DFT results

A random alloy of Y0.1In0.9TaO4 in P2/c was studied in DFT (r2SCAN), where its average yttrium–oxygen nearest-neighbour (NN) separation equals 2.26 angstrom and its average indium–oxygen nearest-neighbour (NN) separation equals 2.17 angstrom.